Crystal & Symmetry & Case & Functional & Remark & Surface energy σ [J m-2] \\
\hline
SrAg2Al2 & I4/mmm & (100) surface, 8.7 Å film & r²SCAN & - & 0.96 \\
Al5P2Sb3 & R3m & (11-20) surface, 4.2 Å film & GGA-PBEsol & - & 0.53 \\
BeCdSe$_{2}$ (1 0 0) & Pmn2$_{1}$ & 7.8 Å slab & r²SCAN & - & 0.33 \\
GeIrSe (0 0 1) & P2$_{1}$ & 14.2 Å slab & r²SCAN & - & 1.01 \\
La2RhPtP2 & P-6m2 & (11-20) surface, 6.2 Å film & HSE & doubtful: it includes the strain energy of another functional's geometry & 1.38 \\
MnTe2 & Pa-3 & (001) surface, 12.6 Å film & SevenNet-l3i5 (machine-learned potential) & - & 0.30 \\
Ca$_{2}$Ga$_{2}$SrZn$_{2}$ (11$\bar{2}$0) & R$\bar{3}$m & 6.7 Å slab & HSE12 & doubtful: it includes the strain energy of another functional's geometry & 0.87 \\
AsMgPSi (0 1 0) & Cc & 16.5 Å slab & HSE & - & 0.80 \\
Ba$_{2}$IrO$_{4}$ (1 0 0) & I4/mmm & 10.0 Å slab & DFT-LDA & doubtful: it includes the strain energy of another functional's geometry & 1.40 \\
AuBr$_{4}$Cs$_{5}$ (0 0 1) & I4/mmm & 18.0 Å slab & AM05 & doubtful: it includes the strain energy of another functional's geometry & 0.09 \\
Cl$_{6}$InNiRb (11$\bar{2}$0) & P312 & 6.3 Å slab & r²SCAN & - & 0.20 \\
C$_{4}$SiTi$_{2}$W (11$\bar{2}$0) & P3m1 & 6.5 Å slab & GGA-PBEsol & - & 2.04 \\
Sc$_{3}$Y$_{2}$ (1 1 0) & I4/mmm & 7.1 Å slab & AM05 & doubtful: it includes the strain energy of another functional's geometry & 1.23 \\
Mn2NiAl3 & P4/mmm & (101) surface, 8.0 Å film & MACE-MPA-0 (machine-learned potential) & - & 1.99 \\
L12 AgCu3 & Pm-3m & (111) surface, 6.4 Å film & r²SCAN+rVV10 & doubtful: it includes the strain energy of another functional's geometry & 1.59 \\
V4W3Mn & P4/mmm & (110) surface, 10.6 Å film & r²SCAN & - & 3.15 \\
Al$_{3}$Hf$_{3}$Ni$_{2}$Pd (10$\bar{1}$0) & P$\bar{6}$2m & 18.0 Å slab & r²SCAN & - & 2.38 \\
HfVGa & P4/nmm & (100) surface, 3.7 Å film & GGA-PBEsol & - & 2.30 \\
Co3Ga & I4/mmm & (100) surface, 7.2 Å film & r²SCAN+rVV10 & - & 2.21 \\
CuGa$_{5}$Ti$_{4}$ (1 1 0) & P4/m & 13.1 Å slab & r²SCAN & - & 2.11 \\
AuInLa (0 1 0) & Pnma & 9.6 Å slab & r²SCAN & - & 0.95 \\
Ni$_{5}$Ti$_{3}$ (1 1 0) & P4/mmm & 4.3 Å slab & GGA-PBEsol & - & 2.02 \\
Na$_{4}$O$_{5}$U (0 0 1) & I4/m & 9.2 Å slab & HISS+SOC & doubtful: it includes the strain energy of another functional's geometry & 0.57 \\
AuGaTe3 & P-1 & (010) surface, 6.4 Å film & HSE & doubtful: it includes the strain energy of another functional's geometry & 0.09 \\
O$_{6}$SbSr$_{2}$Y (0 1 0) & P2$_{1}$/c & 5.9 Å slab & r²SCAN+SOC & doubtful: it includes the strain energy of another functional's geometry & 1.32 \\
AgMg$_{2}$Ni (1 1 0) & Fm$\bar{3}$m & 11.1 Å slab & DFT-LDA & doubtful: it includes the strain energy of another functional's geometry & 1.21 \\
BaBiFS$_{2}$ (1 0 0) & P4/nmm & 4.2 Å slab & HSE & - & 0.24 \\
Cl$_{2}$Cs$_{2}$I$_{2}$Sn (1 0 0) & I4/mmm & 11.1 Å slab & HSE & - & 0.10 \\
CoFeSb$_{2}$Ti$_{2}$ (1 1 0) & I$\bar{4}$2d & 4.1 Å slab & PET-OMat-S (machine-learned potential) & - & 1.49 \\
TiVMo2N4 & P-6m2 & (11-20) surface, 7.0 Å film & r²SCAN & - & 2.81 \\
CuTi$_{5}$ (1 0 0) & Cmmm & 8.0 Å slab & EAM (force field) & - & 1.45 \\
TiZn$_{3}$Zr$_{2}$ (1 0 1) & P4/mmm & 9.2 Å slab & DFT-LDA & doubtful: it includes the strain energy of another functional's geometry & 2.23 \\